Computed values

SnMoO4 [I41md] | PET-OMat-S (machine-learned potential) (remark: not the ground state) | elastic constant C44: 54.73 GPa | Poisson's ratio (Hill average): 0.331 | longitudinal speed of sound in a polycrystal: 6.826 km/s | transverse speed of sound in a polycrystal: 3.433 km/s | elastic Debye temperature: 496.8 K